DFT results

monoclinic Ta4AlGa3B4 (Cm) / SCAN (remark: doubtful: it includes the strain energy of another functional's geometry) / ΔE_mix vs. Cmcm TaAlB and Cmcm TaGaB -4.164 meV/atom